With HSEsol, we obtain for a (110) film of Cs2TlMnCl6 (about 8 Å thick (on the ordered crystal's own axes)) (remark: doubtful: this k-mesh is coarse for a metal) an E_vac − E_VBM of 6.82 eV. Calculations on VCrGe2O8 in Imm2 with DFT-LDA (remark: doubtful: it includes the strain energy of another functional's geometry) yield an alloy formation enthalpy from the I41md parent compounds CrGeO₄ and VGeO₄ of -6.862 meV/atom. Calculations on the Ta₄W₅ (101̄0) surface in P3̄m1 (11.7-Å-thick slab) with HSE06 hybrid DFT yield a calculated band gap of 0.00 eV. Calculations on Co₂Ni₃Si₁₀ in I4/mmm with DFT (PBEsol) yield a K0 of 178 GPa. Calculations on a neutral Te interstitial in Pt5Se9Te in P3m1 (45-atom cell, from the pure elements) with r2SCAN meta-GGA (remark: doubtful: it includes the strain energy of another functional's geometry) yield a ΔEf of 2.36 eV. Calculations on Ba2SrCl6 in P-62m with DD-RSH-CAM yield a calculated largest energy gap near the Fermi level of 7.385 eV and a calculated energy gap between occupied and unoccupied states of 7.385 eV. Calculations on the neutral potassium vacancy (V_K) in potassium manganese chloride (KMnCl₃) in P2₁/m (30-atom host supercell) with LDA+U (remark: not the ground state) yield a net spin magnetisation per cell of 29 Bohr magnetons and a largest local magnetic moment (spin contribution) of 4.682 Bohr magnetons. With DFT-LDA, we obtain for K2TlPO4 in Imm2 (remark: doubtful) an orientationally averaged effective hole mass (harmonic average) of 1.454 m_e. With PET-OMat-S (machine-learned potential), we obtain for Au₃Sr in R3̄m an elastic stiffness c44 of 14.86 GPa, a Poisson's ratio (Voigt–Reuss–Hill average) of 0.371, a polycrystalline P-wave velocity of 2.595 km s⁻¹, a transverse elastic wave velocity in the polycrystal of 1.176 km s⁻¹ and a θD from elastic constants of 135.5 K. Calculations on a selenium atom occupying an antimony lattice site (Se_Sb) in Ag₃K₃Sb₂ in R3̄m (1/8 substitution) with HSE06 hybrid DFT yield a calculated largest energy gap near the Fermi level of 1.653 eV and a calculated energy gap between occupied and unoccupied states of 0.000 eV. Calculations on the (001) surface of Hf2Ti2N3 in C2/m (5.1 Å film) with optB88-vdW yield a near-Fermi-level density of states (DOS, window half-width ≈ 0.2 eV) of 0.914 states/eV per atom. With DFT (PBEsol), we obtain for a neutral phosphorus antisite on the arsenic site (P_As) in AsAu₂PSr₂ in P6̄m2 (24-atom supercell, referenced to the pure elements) a ΔEf of -0.12 eV. Calculations on Cd₅SSeTe₃ in Cm with r2SCAN meta-GGA yield a crystal density of 6.819 g/cm^3, an average nearest-neighbor distance ⟨dNN⟩ of 2.803 Å, an a of 13.14 Å, a cell parameter along the b axis of 5.902 Å, a c-axis lattice parameter of 9.325 Å and a lattice angle β of the conventional cell of 134.7 deg. With PET-OMat-S (machine-learned potential), we obtain for a zinc atom occupying a copper lattice site (Zn_Cu) (9-fold site) in Cu₃KSe₂ in C2/m (1/18 substitution) a substitution energy E_sub of -0.05 eV. Calculations on Ge₂MgSrZn₂ in P3̄m1 with HSE06 hybrid DFT yield a calculated band gap of 0.00 eV. Calculations on a tungsten atom occupying a niobium lattice site (W_Nb) in Cu₃Nb₂O₈ in P1̄ (1/4 substitution) with SOGGA11 (remark: not the ground state; doubtful: the cells may be in different spin or electronic states, so their differences needn't come from the stated change) yield a net spin magnetisation per cell of 3.055 Bohr magnetons and a largest local magnetic moment (spin contribution) of 0.535 Bohr magnetons.